{"formula": "β-Si3N4(10-10) with 4.5 NH2 and 4.5 NH per nm²", "case": "etch step (*N)3Si(OH) + H2O(g) → (*N)2Si(OH)2 + *NH (H2O breaking the Si-N back bond, with a neighbouring group of the surface as the proton's relay), 1.32 nm² cell", "xc": "transition-state theory on r2SCAN+rVV10", "remark": "this method missed its lab check on barriers", "log10 of the reaction rate per free site in s⁻¹ from the gas phase at 1 Torr and 25 °C": -34.2, "log10 of the reaction rate per free site in s⁻¹ from the gas phase at 1 Torr and 250 °C": -18.9, "log10 of the reaction rate per free site in s⁻¹ from the gas phase at 1 Torr and 600 °C": -10.6, "log10 of the forward rate constant (s⁻¹) at 25 °C, starting from the adsorbed reactant": -33.4, "log10 of the forward rate constant (s⁻¹) at 250 °C, starting from the adsorbed reactant": -14.0, "log10 of the forward rate constant (s⁻¹) at 600 °C, starting from the adsorbed reactant": -3.8}
{"formula": "hydroxylated α-cristobalite SiO₂(101) with 4.9 single silanols per nm²", "case": "reaction O-Ga(NMe2)2* + H → O-Ga(NMe2)* + HNMe2 (ligand's removal by a hydrogen atom; following O-H* + Ga(NMe2)3 → O-Ga(NMe2)2* + HNMe2; the grafted Ga is bonded to one O and one OH of the surface), 1.63 nm² cell", "xc": "transition-state theory on HSE06-D3(BJ)//r2SCAN+rVV10", "remark": "not checked against measurements; the saddle may be that of another motion", "log10 of the reaction rate per free site in s⁻¹ from the gas at 1 Torr and 100 °C": 3.6, "log10 of the reaction rate per free site in s⁻¹ from the gas at 1 Torr and 200 °C": 4.0, "log10 of the reaction rate per free site in s⁻¹ from the gas at 1 Torr and 300 °C": 4.2, "log10 of the reaction rate per free site in s⁻¹ from the gas at 1 Torr and 400 °C": 4.4}